First-principles data

DFT (PBE) gives cubic U-Pd-Ga compound U4Pd7Ga6 (space group Im-3m, No. 229) a volume of 18.9 Å³ per atom.